DFT results

compound & space group & theory & calculated electronic band gap [eV] \\
\hline
AuNi₂Zr₂ & P4/mbm, tetragonal & HSE12s & 0.0 \\